Calculated properties

r2SCAN predicts that a Ga atom (bonded to 4 O; 3.43 Å from the defect) at an O vacancy holding one H (charge +1; as H on metal; the missing O was bonded to 2 In and 1 Ga; nearest metals Ga at 1.8 Å, In at 2.0 Å, In at 2.4 Å, Zn at 3.2 Å and Zn at 3.3 Å) in a-InGaZnO$_{4}$ cooled at a rate of 3 × 10¹² K/s (remark: such values missed their lab check; a learned potential made the glass; the sign means little, as η is near 1) has a quadrupole interaction constant C_Q of the ⁷¹Ga nucleus of 16.7 MHz and an EFG asymmetry parameter η of 0.91.